compound  system  theory  remark  result
amorphous In-Ga-Zn oxide (In:Ga:Zn = 1:3:6)  Ga atom (bonded to 4 O; 3.66 Å from the defect) at an O vacancy holding one H (charge -1; as H on metal; the missing O was bonded to 1 Ga and 3 Zn; nearest metals Zn at 1.9 Å, Zn at 2.0 Å, Ga at 2.1 Å, Zn at 2.7 Å and Ga at 2.8 Å)  LAK on r²SCAN geometries  such values missed their lab check; a learned potential made the glass; metals trap two of the electrons, and in HSE06 such forms are almost never as stable as charge +1  ⁷¹Ga C_Q 15.3 MHz
amorphous Ga-Zn mixed oxide with a molar Ga-to-Zn ratio of 5:1  Ga atom (bonded to 4 O; to 5 O without the defect; 2.19 Å from the defect) at an O vacancy holding two H (charge +2; as one H on metal and a hydroxyl; the missing O was bonded to 3 Ga; nearest metals Ga at 1.8 Å, Ga at 2.0 Å, Ga at 2.2 Å, Ga at 3.1 Å and Zn at 3.6 Å)  LAK on r²SCAN geometries  such values missed their lab check; a learned potential made the glass  ⁷¹Ga C_Q -21.5 MHz
In-Ga-Zn oxide (amorphous, 2:1:1 metal atomic ratio)  Ga atom (bonded to 4 O; to 5 O without the defect; 2.50 Å from the defect) at an O vacancy (charge +2; the missing O was bonded to 2 In and 1 Ga; nearest metals In at 2.0 Å, In at 2.3 Å, Ga at 2.5 Å, In at 3.1 Å and In at 3.4 Å)  LAK on r²SCAN geometries  such values missed their lab check; a learned potential made the glass; includes a lasting rearrangement of the glass  ⁷¹Ga C_Q -16.2 MHz
amorphous Ga2O3  Ga atom (with a share of the trapped electrons; neighbours O at 1.91, 1.95 and 2.01 Å; nearest metal Ga at 2.45 Å; 1.63 Å from the defect) at an O vacancy with one H 2.5 Å away (charge -1; as H on metal; the missing O was bonded to 3 Ga; the metals nearest to the vacant site are Ga at 1.1 Å, Ga at 1.6 Å, Ga at 2.5 Å, Ga at 3.1 Å and Ga at 3.4 Å)  LAK on r²SCAN geometries  such values missed their lab check; a learned potential made the glass; metals trap two of the electrons  ⁷¹Ga C_Q -28.2 MHz; EFG asymmetry parameter η 0.42
In-Ga-Zn oxide (amorphous, 1:2:1 metal atomic ratio)  Ga atom (neighbours O at 1.82, 1.89 and 1.94 Å; H at 1.60 Å; nearest metal Zn at 3.19 Å; 1.6 Å from the defect) at an O vacancy holding one H (charge -1; as H on metal; the missing O was bonded to 1 In, 1 Ga and 1 Zn; nearest metals Ga at 1.8 Å, Zn at 2.1 Å, In at 2.6 Å, Zn at 3.0 Å and Ga at 3.2 Å)  LAK on r²SCAN geometries  such values missed their lab check; a learned potential made the glass; it may ionize in a larger cell; metals trap two of the electrons, and in HSE06 such forms are almost never as stable as charge +1  ⁷¹Ga C_Q -23.9 MHz; EFG asymmetry parameter η 0.69
In-Ga-Zn oxide (amorphous, 1:3:2 metal atomic ratio)  Ga atom (bonded to 5 O; 3.86 Å from the defect) at an O vacancy (charge 0; the missing O was bonded to 1 In and 2 Ga; nearest metals Ga at 1.6 Å, Ga at 1.8 Å, In at 2.5 Å, Ga at 3.0 Å and Zn at 3.2 Å)  LAK on r²SCAN geometries  such values missed their lab check; a learned potential made the glass  ⁷¹Ga C_Q 23.1 MHz
amorphous In-Ga mixed oxide with a molar In-to-Ga ratio of 1:5  Ga atom (bonded to 5 O at 1.88 to 2.03 Å), defect-free, melt-quenched sample 3  LAK on r²SCAN geometries  such values missed their lab check; a learned potential made the glass  ⁷¹Ga C_Q 10.0 MHz
amorphous Ga-Zn oxide (Ga:Zn = 2:1)  Ga atom (bonded to 4 O; 2.66 Å from the defect) at an O vacancy with one H 2.0 Å away (charge -1; as H on metal; the missing O was bonded to 2 Ga and 2 Zn; the metals nearest to the vacant site are Ga at 1.5 Å, Zn at 1.6 Å, Ga at 2.0 Å, Zn at 2.7 Å and Zn at 2.8 Å)  HSE06 on r²SCAN geometries  such values missed their lab check; a learned potential made the glass; metals trap two of the electrons; the sign means little, as η is near 1  ⁷¹Ga C_Q -12.4 MHz